First-principles data

When Ni₃Ag₆InSb (Cm, No. 8) is calculated with r²SCAN (remark: doubtful: it includes the strain energy of another functional's geometry), the mixing enthalpy with respect to C2/m Ni₃Ag₆In₂ and C2/m Ni₃Ag₆Sb₂ is -0.553 meV/atom.